Computed values

| Formula | expt. | Method | ΔEf [eV/atom] |
|---|---|---|---|
| pyrite-type NiSe2 | formation enthalpy -108.78 kJ/mol | r2SCAN0 | -0.70 |